r2SCAN + SOC predicts that trigonal Cs2O (dicesium oxide) (space group No. 164) has a SOC-induced valence-band spin splitting of 0.00 meV, a spin-splitting parameter α of the valence band of 0.00 eV Å, a conduction band spin-splitting energy of 0.00 meV and a conduction-band spin-splitting constant α of 0.00 eV Å.
r2SCAN + SOC gives monoclinic CaMg(PO4)F (space group No. 15) a SOC-induced valence-band spin splitting of 0.00 meV, a spin-splitting parameter α of the valence band of 0.00 eV Å, a conduction band spin-splitting energy of 0.00 meV and a conduction-band spin-splitting constant α of 0.00 eV Å.
r2SCAN + SOC predicts that orthorhombic SrZnS2 (space group No. 62) has a SOC-induced valence-band spin splitting of 0.00 meV, a spin-splitting parameter α of the valence band of 0.00 eV Å, a conduction band spin-splitting energy of 0.00 meV and a conduction-band spin-splitting constant α of 0.00 eV Å.
r2SCAN + SOC predicts that monoclinic Ba3Si3ON5Cl (space group No. 9) has a SOC-induced valence-band spin splitting of 0.00 meV and a conduction band spin-splitting energy of 0.00 meV.
r2SCAN + SOC predicts that monoclinic CsRb(IO3)2 (space group No. 6) has a SOC-induced valence-band spin splitting of 16 meV, a spin-splitting parameter α of the valence band of 0.27 eV Å, a conduction band spin-splitting energy of 120 meV and a conduction-band spin-splitting constant α of 0.98 eV Å.
r2SCAN + SOC predicts that cubic Cs6OTe2 (space group No. 225) has a SOC-induced valence-band spin splitting of 0.00 meV, a spin-splitting parameter α of the valence band of 0.00 eV Å, a conduction band spin-splitting energy of 0.00 meV and a conduction-band spin-splitting constant α of 0.00 eV Å.
r2SCAN + SOC gives monoclinic Bi3O4F (space group No. 5) a SOC-induced valence-band spin splitting of 1 meV, a conduction band spin-splitting energy of 28 meV and a conduction-band spin-splitting constant α of 0.27 eV Å.
r2SCAN + SOC predicts that tetragonal Tl2CeSe2Cl2 (space group No. 139) has a SOC-induced valence-band spin splitting of 0.00 meV, a spin-splitting parameter α of the valence band of 0.00 eV Å, a conduction band spin-splitting energy of 0.00 meV and a conduction-band spin-splitting constant α of 0.00 eV Å.
r2SCAN + SOC predicts that K2Cu2PdCl6 (space group C2/m) has a SOC-induced valence-band spin splitting of 0.00 meV, a spin-splitting parameter α of the valence band of 0.00 eV Å, a conduction band spin-splitting energy of 0.00 meV and a conduction-band spin-splitting constant α of 0.00 eV Å.
r2SCAN + SOC predicts that monoclinic As2Te2O9 (space group No. 9) has a SOC-induced valence-band spin splitting of 0.00 meV, a conduction band spin-splitting energy of 19 meV and a conduction-band spin-splitting constant α of 0.33 eV Å.
r2SCAN + SOC predicts that C2H6O (space group Pc) has a SOC-induced valence-band spin splitting of 0.00 meV and a conduction band spin-splitting energy of 0.00 meV.
r2SCAN + SOC predicts that monoclinic C8H13I2NO (space group No. 4) has a SOC-induced valence-band spin splitting of 16 meV, a spin-splitting parameter α of the valence band of 0.11 eV Å and a conduction band spin-splitting energy of 0.00 meV.